Q: What does r2SCAN give for a Si–Cd defect pair (Si_Ga–Cd_Ga) in wurtzite gallium nitride (charge 0, C1 symmetry, local vibrational mode: the 2nd highest of 10 found about its light atoms, mainly a stretch of N-Si) (remark: the defect has a further local mode, which wasn't calculated; may lie within the host's longitudinal optical band)?
A: The change in harmonic wavenumber when the defect's silicon-28 atom is replaced by silicon-30 is -4.5 cm^-1 and the harmonic ¹⁴N → ¹⁵N isotope shift for an N atom 1.78 Å from the defect Si atom is -16.3 cm^-1.